When a nanosheet of MoReSe₄ (+2% equibiaxial in-plane strain) is calculated with PBEsol, the workfunction is 4.36 eV.
When a nanosheet of MoReTe₄ (uniaxial strain of +2.4% parallel to the shortest primitive vector, no Poisson relaxation) is calculated with PBEsol, the workfunction is 4.45 eV.
When a nanosheet of BiGeS₄Sb (+3.2% equibiaxial in-plane strain) is calculated with PW91 (remark: doubtful), the workfunction is 6.03 eV.
We ran PBE on a sheet of TaWSe4 (+4.8% uniaxial strain along a shortest lattice vector, other dimensions held) and found that its workfunction is 5.36 eV.
We ran PBE+D3(BJ) on a nanosheet of zinc aluminum telluride (remark: doubtful) and found that its workfunction is 3.48 eV.
When a nanosheet of PtS₄Se₂Ta₂ is calculated with PBEsol (remark: doubtful), the workfunction is 5.26 eV.
We ran PBEsol on a nanosheet of SSeTa (+2% equibiaxial in-plane strain) (remark: doubtful) and found that its workfunction is 5.80 eV.
When a sheet of HfZrVSe6 is calculated with PW91 (remark: doubtful), the workfunction is 5.55 eV.
We ran PBE on a nanosheet of MoReS₄ (+0.75% equibiaxial in-plane strain) and found that its workfunction is 4.44 eV.
We ran PBE on a sheet of NbMoS4 and found that its workfunction is 6.04 eV.
We ran vdW-DF-C09 on a sheet of VWMoS6 (on the lattice of NbWMoS6) and found that its workfunction is 5.88 eV.
We ran LDA on a nanosheet of MoSe₄Ta (uniaxial ΔL/L0 = -1% along the in-plane direction orthogonal to a shortest lattice vector) and found that its workfunction is 5.65 eV.